orthorhombic AlO$_4$W (Cmmm) by GGA-PBEsol → density of electronic states g(E) within roughly 0.4 eV on either side of the Fermi level 0.203 states/eV per atom
monoclinic AsSc$_5$Te$_5$ (C2/m), neutral antisite Te on the Sc sublattice (site 1 of 3), calculated in a cell of 33 atoms by LDA → density of electronic states g(E) within roughly 0.4 eV on either side of the Fermi level 0.329 states/eV per atom
monoclinic C$_6$Hf$_3$Sc$_2$Y (C2/m) by GGA-PBEsol → density of electronic states g(E) within roughly 0.4 eV on either side of the Fermi level 0.466 states/eV per atom
trigonal AlBa$_3$O$_9$Sb$_2$ (P-3m1), substitutional S on the O site (next to 2 Sb), 1-in-18 replacement by mBEEF → density of electronic states g(E) within roughly 0.4 eV on either side of the Fermi level 0.065 states/eV per atom
Mn2PdAu3 (Cmmm) by N12 → density of electronic states g(E) within roughly 0.4 eV on either side of the Fermi level 0.612 states/eV per atom, largest local spin magnetic moment μ$_{spin}$ 3.834 μB
tetragonal GaTi$_2$ (I4/mmm), substitutional Sn on the Ga site, 1-in-9 replacement by BEEF-vdW → density of electronic states g(E) within roughly 0.4 eV on either side of the Fermi level 0.904 states/eV per atom
tetragonal CaPd$_2$Zn$_2$ (P4/mbm), substitutional Pt on the Pd site, 1-in-12 replacement by vdW-DF3-opt2 → density of electronic states g(E) within roughly 0.4 eV on either side of the Fermi level 0.340 states/eV per atom
hexagonal Ge$_3$Hf$_3$Zr$_2$ (P6$_3$/mcm) by optB86b-vdW → density of electronic states g(E) within roughly 0.4 eV on either side of the Fermi level 0.524 states/eV per atom
Ta5NbMo6 (Immm), neutral B interstitial, 24-atom cell by HSE → density of electronic states g(E) within roughly 0.4 eV on either side of the Fermi level 0.540 states/eV per atom
Ir3CoSi2 (Pmc21) by r²SCAN → density of electronic states g(E) within roughly 0.4 eV on either side of the Fermi level 0.507 states/eV per atom, spin polarisation of the electronic states near the Fermi level 0.75 %, largest local spin magnetic moment μ$_{spin}$ 1.347 μB
monoclinic P$_3$W$_2$ (C2/m), neutral O interstitial, calculated in a cell of 30 atoms by HSE → density of electronic states g(E) within roughly 0.4 eV on either side of the Fermi level 0.272 states/eV per atom
HfZrTi2N4 (R-3m), W substituting for Hf, 1 in 4 by HSE → density of electronic states g(E) within roughly 0.4 eV on either side of the Fermi level 0.310 states/eV per atom
monoclinic Ge$_2$Hf$_3$Pd$_4$Si$_2$ (C2/m), neutral Pd vacancy defect, calculated in a cell of 33 atoms by GGA-PBEsol → density of electronic states g(E) within roughly 0.4 eV on either side of the Fermi level 0.346 states/eV per atom
tetragonal Au$_2$Cu$_2$Sn (I4mm), substitutional Pt on the Au site (10-fold site), 1-in-10 replacement by LDA → density of electronic states g(E) within roughly 0.4 eV on either side of the Fermi level 0.325 states/eV per atom
hexagonal GaMg$_4$Pt$_2$Si (P-6m2), neutral antisite Pt on the Ga sublattice, calculated in a cell of 32 atoms by optB88-vdW (remark: doubtful) → density of electronic states g(E) within roughly 0.4 eV on either side of the Fermi level 0.268 states/eV per atom
SrCa7 (Fm-3m), Zr substituting for Sr, 1 in 4 by rev-vdW-DF2 → density of electronic states g(E) within roughly 0.4 eV on either side of the Fermi level 1.323 states/eV per atom
B2 PdAl (Pm-3m), Cd substituting for Pd, 1 in 16 by GGA-PBEsol → density of electronic states g(E) within roughly 0.4 eV on either side of the Fermi level 0.318 states/eV per atom
tetragonal In$_2$Pt$_9$W (P4/mmm), neutral Pt vacancy defect (site 2 of 4), calculated in a cell of 24 atoms by GGA-PBEsol → density of electronic states g(E) within roughly 0.4 eV on either side of the Fermi level 0.517 states/eV per atom
hexagonal In$_2$Pt$_3$ (P6$_3$/mmc), substitutional Ni on the Pt site, 1-in-24 replacement by GGA-PBEsol → density of electronic states g(E) within roughly 0.4 eV on either side of the Fermi level 0.234 states/eV per atom
CsCl-type FeSi, substitutional Os on the Fe site, dopant: Os, 6.25% by rMS-RPBEl → density of electronic states g(E) within roughly 0.4 eV on either side of the Fermi level 0.324 states/eV per atom
TaPtS2Se2 (P3m1), Nb substituting for Ta, 1 in 4 by rVV10 → density of electronic states g(E) within roughly 0.4 eV on either side of the Fermi level 0.346 states/eV per atom
monoclinic BHf$_2$N$_4$Zr$_3$ (C2/m) by SCAN → density of electronic states g(E) within roughly 0.4 eV on either side of the Fermi level 0.253 states/eV per atom
tetragonal HgPd$_4$Sb$_3$Sr$_2$ (P-4m2) by TM → density of electronic states g(E) within roughly 0.4 eV on either side of the Fermi level 0.459 states/eV per atom
4Hc-Se$_2$Ta (P6$_3$mc), substitutional Si on the Se site (site 2 of 4), dopant: Si, 12.5% by LDA → density of electronic states g(E) within roughly 0.4 eV on either side of the Fermi level 0.580 states/eV per atom